Calculated properties

We ran HISS+SOC on monoclinic Sc4IrCuAuIn (P2/m, No. 10) (remark: doubtful: it includes the strain energy of another functional's geometry) and found that its alloy formation enthalpy from the R-3m parent compounds Sc4IrCu2In and Sc4IrAu2In is -3.347 meV atom⁻¹.